First-principles data

S on O's site near the interface of amorphous HfO2 on monolayer WS2, 6.0 Å into the amorphous HfO2 from interface 1, at a site bonded to 3 Hf / HSE06+D3(BJ) (remark: one site in one model; a metastable level; this method missed its lab check) / ε(+2/+1) − E_VBM (monolayer WS₂) 1.20 eV / (+2/+1) charge transition level relative to the monolayer WS₂ CBM, measured downward 0.86 eV / ε(+2/+1) − E_VBM, a-HfO₂ 2.51 eV / (+2/+1) charge transition level below the CBM of amorphous HfO₂ 3.05 eV